Computed values

hydrogen-modified silicon (100) (starting surface: clean, p(2×2) asymmetric dimers, amount added: 10.2 atoms/nm²), recoil ejection of SiH2 from the surface, SiH<sub>2</sub> with 2 Si-Si bonds to the surface given 6.548 eV of translational energy straight out along the normal, its Si starting 1.27 Å under the highest atom, single run in a 1.18 nm² cell at 0 K / r2SCAN molecular dynamics / greatest force pulling the SiH2 back 3.63 eV/Å / rise of the SiH2 at the greatest force 0.97 Å / angle of its flight from the normal (as the SiH2 comes clear) 17 degrees / kinetic energy of its lateral motion (as the SiH2 comes clear) 0.01 eV / kinetic energy of its rotation and vibration (as the SiH2 comes clear) 0.06 eV / kinetic energy of the slab (as the SiH2 comes clear) 0.72 eV